Calculated properties

DFT (r2SCAN) run on Tl4SrU3O12 [Im-3m] finished: volume per atom = 16.8 Å^3/atom